Calculated properties

crystal; symmetry; case; theory; remark; result
MoF5* + SiI3* → MoF4* + SiFI3* on the Mo/Si-terminated tetragonal MoSi2(110) surface; -; -; rev-vdW-DF2; this method puts whole depositions too far uphill; ΔE of reaction with adsorbates at infinite separation -0.89 eV
monoclinic ZrO2; P21/c; Ni on Zr's site, net spin 2 μB at charge 0 and 1 μB at charge -1; r2SCAN; "the same atoms are lower as another defect; the spin is unsure; such values missed their lab check"; "effective phonon energy at charge 0, 0/-1 configuration coordinate 32 meV; Franck–Condon relaxation energy in charge state -1 after a vertical transition from charge state 0 1.10 eV; Huang–Rhys factor in charge state -1, starting from the geometry of charge state 0 24; effective phonon energy at charge -1, 0/-1 configuration coordinate 39 meV; emission FWHM at 0 K for electron capture in charge state 0 0.54 eV"
the reaction Ru(Me-amd)2(CO)2(g) → Ru(s) + 2 C2H4(g) + 4 HCN(g) + 2 CO(g) + 3 H2(g); -; Me-amd: N,N'-dimethylacetamidinate; RPBE//rev-vdW-DF2; this method missed its lab check, putting depositions too far uphill; ΔG_rxn (200 °C, each gas at 1 bar) -0.28 eV
O interstitial in 3:2:1 (In:Ga:Zn) amorphous In-Ga-Zn oxide; -; at a site where it rests at charge 0 as a peroxide ion, with O bonded to Ga at 1.89 Å, Ga at 2.06 Å, and O bonded to Ga at 2.08 Å, In at 2.15 Å, In at 2.34 Å, Fermi level at the conduction band minimum, against ½O2; DD-PBE0; "a learned potential made the glass; not checked against measurements, and a related check on crystals missed; a single hole may be bound too weakly; one site in one model"; formation energy of the defect in the -1 charge state 0.08 eV
single adatom of Ir at a step of type A (square microfacet) on Ti(0001); -; -; RPBE; "the same calculation in r2SCAN+rVV10 missed its lab check on metal adatoms; the adatom is metastable, as it's lower once it enters or rearranges the surface"; atomic adsorption energy at the ascending step edge, relative to the free atom (negative if bound) -8.234 eV
Si3H8* → SiH3SiH2SiH2* + H* on Co/Si-terminated CoSi(100) with 3.4 preadsorbed CO per nm²; -; 1.17 nm² cell; rev-vdW-DF2; "this method missed its lab check on clean surfaces' barriers; an adsorbate has partly split"; reverse activation barrier from the separately adsorbed products 0.89 eV
amorphous ZrO2 film on amorphous SiO2; -; "O atom (bonded to 2 Si at 1.62 to 1.63 Å and 1 Zr at 2.73 Å; 3.8 Å from the defect's centre; 0.7 Å into the amorphous SiO2 from the interface) at interstitial H (charge -1; 0.4 Å into the amorphous SiO2 from the interface) in a stack"; r2SCAN ΔSCF on HSE06 geometries; "atoms' shifts narrowly missed their lab check; one small model of the interface; includes a wider rearrangement of the stack; includes this model's interface dipole"; ΔEB(O 1s) referenced to the average line position inside the a-ZrO2 layer without the defect 1.64 eV
HfSiO4; I41/amd; La on Hf's site next to interstitial H, charge +1, spin 1/2, about C1 symmetry, nucleus: Hf with 8 O at 2.03 to 2.30 Å, 2.08 Å from the atom with the most spin; DD-PBE0 on HSE06 geometries; the defect's images may have set the spin's place; Voronoi spin population of the atom -0.013 electrons
splitting of surface-bound SiBr2I into surface-bound SiBrI and one bromine adatom on the silicon/titanium-terminated (131) face of C54 TiSi2 (a-axis shortest, c-axis longest); -; -; rev-vdW-DF2; this method missed its lab check; forward activation barrier from the adsorbed reactant 0.13 eV
amorphous mixed oxide of indium, gallium and zinc in the atomic proportions 5:1:6; -; "O atom (bonded to 3 In and 1 Zn; 3.58 Å from the defect) at interstitial H (charge +1; as a hydroxyl; nearest metals In at 2.4 Å, Zn at 2.5 Å, In at 2.6 Å, In at 2.7 Å and In at 3.0 Å)"; r2SCAN; "such values missed their lab check; a learned potential made the glass"; "¹⁷O quadrupolar coupling constant C_Q 2.58 MHz; electric field gradient asymmetry parameter 0.84"
OH-covered monoclinic HfO2(-111) (2.3 terminal OH nm⁻², 2.3 bridging OH nm⁻²); -; "band of the rock of CH3 bonded to Si (mixed with the antisymmetric Si-C stretch of CH3 bonded to Si; the lower in wavenumber of 2 such; 2 modes per cell) at the reacting site after the step O-H* + SiMe3(NMe2) → O-SiMe3* + HNMe2, 1.3 nm² cell"; rev-vdW-DF2; "not checked against measurements; the product may have lower forms"; IIR per cell (E ⊥ surface) 0.2 km/mol
S at the coincidence-site interface formed by joining Mo(110) to Ti(0001); -; one solute atom per 1.05 nm², matched at 15:14 surface cells, rotated by 0.4°, Ti strained by 1.4% and -0.6%; PBEsol; "not checked against measurements; an idealized interface, with no sites tried inside the Ti; the partner has distorted; a lower, rearranged form isn't counted"; minimum segregation energy over all sites, relative to a substitutional site in bulk Mo (negative if bound) -3.58 eV